Simulation summary

Cr3 Te6 Tl2 in C2/m by r²SCAN+rVV10 (remark: the magnetic order is undecided) → maximum on-site magnetic moment 3.13 μB, saturation magnetic polarisation J$_s$ 0.30 T, absolute value of the spin polarization at E$_F$ 12 %, lowest energy among non-FM spin configurations, referenced to FM -1 meV per magnetic atom